{"formula": "diffusion of the O vacancy along the Σ5 (310)[001] symmetric tilt grain boundary in rock-salt MgO", "case": "charge 0", "xc": "HSE06", "remark": "the same calculation in r2SCAN missed its lab check; not relaxed in its magnetic state", "defect segregation energy with respect to bulk MgO (negative = bound) [eV]": -0.60}